According to PBEsol on HSE06 geometries, P on O's site in alpha-Al2O3 (R-3c) (charge 0, spin 1/2, about C2 symmetry) has a summed spin population Σρ(Al) of 0.11 electrons, a summed spin population Σρ(O) of 0.30 electrons and a summed spin population Σρ(P) of 0.59 electrons.